rev-vdW-DF2 on r2SCAN+rVV10 geometries gives the reaction Si-H + HBr → Si-Br + H2 of one molecule with one Si-H bond in hydrogenated amorphous silicon carbide (SiC:H) with 42% H (modelled as Si40C44H60) (at one 1.49 Å bond picked for a low transition state, with the attacked Si bonded to 1 H and 3 C, and the leaving H to 1 Si) (remark: barely checked against measurements; the glass is a bond-switching model; probably about 0.2 eV too low, to judge by coupled cluster on molecules) an ETS (vs. free gas + empty glass) of 0.57 eV and an Ea (from the molecule's lowest state next to the bond) of 0.54 eV.
PBE0-D3(BJ) on r2SCAN+rVV10 geometries predicts that the reaction In-O + NH3 → In-NH2 + H-O of one molecule with one In-O bond in InGaZnO4 glass (one representative 2.13 Å In–O bond, attacked In bonded to 5 O, leaving O bonded to 1 Ga, 2 Zn and 1 In at 110°, 114° and 116° to the bond) (remark: barely checked against measurements; a learned potential made the glass; other bonds change too; probably about 0.2 eV too low, to judge by coupled cluster on molecules; the search is unsure in glasses with a metal) has an ETS (vs. free gas + empty glass) of 2.02 eV.